Simulation summary

At the r2SCAN+U level, Sr8Ni8O23 (strontium nickel oxide) (P1, triclinic) shows a magnetization M of 0.00 Bohr magnetons per atom.
According to r2SCAN meta-GGA, Ac3Pt4Ge4 (Immm) has a magnetization M of 0.00 Bohr magnetons per atom.
At the r2SCAN+rVV10 level, Cs3Sb2Cl9 (R3m, rhombohedral) shows a magnetization M of 0.00 Bohr magnetons per atom.
At the r2SCAN meta-GGA level, intermetallic SrCu2Sn2 (C2/m, monoclinic) shows a magnetization M of 0.00 Bohr magnetons per atom.
According to GGA-PBE, Rb3Sr2Gd3O8 (rubidium strontium gadolinium oxide) (R-3m, rhombohedral) has a magnetization M of 0.44 Bohr magnetons per atom.
According to r2SCAN+U, CsFeO2 (cesium iron oxide) (Fd-3m, cubic) has a magnetization M of 0.00 Bohr magnetons per atom.
At the r2SCAN+U level, Na5Tl3Fe2O10 (sodium thallium iron oxide) (C2/m, monoclinic) (remark: the magnetic order is undecided) shows a magnetization M of 0.50 Bohr magnetons per atom.
According to GGA-PBE, CsTlLuF5 (cesium thallium lutetium fluoride) (P-1, triclinic) has a magnetization M of 0.00 Bohr magnetons per atom.
According to GGA-PBE, K2FeCl6 (potassium iron chloride) (I4/mmm, tetragonal) has a magnetization M of 0.00 Bohr magnetons per atom.
According to r2SCAN meta-GGA, CoGeP (F-43m) has a magnetization M of 0.00 Bohr magnetons per atom.
According to r2SCAN meta-GGA, RbSc(SO4)2 (R-3) has a magnetization M of 0.00 Bohr magnetons per atom.
According to GGA-PBE, double perovskite NaCs2SbCl6 has a magnetization M of 0.00 Bohr magnetons per atom.